compound; system; theory; remark; result
non-crystalline GeSe; reaction Ge-Ge + HCl → Ge-Cl + H-Ge of one molecule with one Ge-Ge bond, at one 2.58 Å bond picked for a low transition state, with the attacked Ge bonded to 3 Se and 1 Ge, and the leaving Ge to 1 Se and 2 Ge at angles of 93° and 97° to the bond, before the molecule comes; r2SCAN+rVV10; a learned potential made the glass; "Bader charge of the attacked Ge 0.64 e; Bader charge of the leaving Ge 0.40 e"
non-crystalline GeS2; reaction Ge-S + HCl → Ge-Cl + H-S of one molecule with one Ge-S bond, one typical site, d(Ge–S) = 2.21 Å, ∠Ge–S–Ge = 98°, attacked Ge coordination 4 S, leaving S coordination 2 Ge, molecule not yet present; r2SCAN+rVV10; a learned potential made the glass; "Bader charge of the attacked Ge 1.34 e; Bader charge of the leaving S -0.70 e"
non-crystalline GeSe2; reaction Ge-Se + NH3 → Ge-NH2 + H-Se of one molecule with one Ge-Se bond, product of attack on a representative 2.4 Å Ge–Se bond, attacked Ge initially coordinated by 4 Se, leaving Se by 2 Ge at 101° to that bond; r2SCAN+rVV10; a learned potential made the glass; "Bader charge of the attacked Ge 1.30 e; Bader charge of the leaving Se -0.24 e; Bader charge of the molecule's N -1.34 e; Bader charge of the transferred H -0.02 e"
non-crystalline GeO2; reaction Ge-O + NH3 → Ge-NH2 + H-O of one molecule with one Ge-O bond, unreacted network without the molecule, at one low-product-energy Ge–O bond of 1.76 Å, attacked Ge with 4 O neighbours, leaving O with 2 Ge neighbours, bond angle 142° to it at the leaving O; r2SCAN+rVV10; a learned potential made the glass; "Bader charge of the attacked Ge 2.54 e; Bader charge of the leaving O -1.26 e"